formula  system  theory  remark  result
zincite (ZnO)  nitrogen-for-oxygen substitution, charge 0, spin 1/2, about Cs symmetry, nucleus: O with 4 Zn at 1.98 to 1.99 Å, 3.14 Å from the atom with the most spin  HSE06  its structure isn't quite that of the measured centre  ¹⁷O isotropic hyperfine coupling constant -12.2 MHz; electron–nuclear dipolar coupling constant T for ¹⁷O (A∥ = A_iso + 2T) -8.07 MHz; quadrupolar coupling constant χ of oxygen-17 -0.82 MHz; electric field gradient asymmetry parameter 0.18; spin-up minus spin-down electron count in the atom's Voronoi cell 0.046 electrons; integrated s spin density inside the atomic PAW sphere 0.002 electrons
α-quartz SiO2  iridium-for-silicon substitution, charge 0, spin 3/2, about C1 symmetry, nucleus: O with 2 Si at 1.60 to 1.61 Å, 4.1 Å from the atom with the most spin  HSE06  -  ¹⁷O isotropic hyperfine coupling constant -1.04 MHz; electron–nuclear dipolar coupling constant T for ¹⁷O (A∥ = A_iso + 2T) -0.73 MHz; quadrupolar coupling constant χ of oxygen-17 -5.23 MHz; electric field gradient asymmetry parameter 0.33; spin-up minus spin-down electron count in the atom's Voronoi cell 0.011 electrons; p-projected spin magnetization within the atom's PAW sphere 0.009 electrons